Within B3LYP-D4/C-PCM with 12 explicit outer waters, [Zn(SO4)(OH)(H2O)4]⁻ dissolved in water (octahedral, singlet, ligand bound by 1 sulfuryl O; ligand, in any protonation state: sulfate) is found to have a mean bond length from Zn to the ligand's sulfuryl O of 2.130 Å, a mean bond length from Zn to hydroxide of 2.010 Å, a mean bond length from Zn to water of 2.187 Å, a number of hydrogen bonds donated to the outer waters of 5 and a number of hydrogen bonds accepted from the outer waters of 9.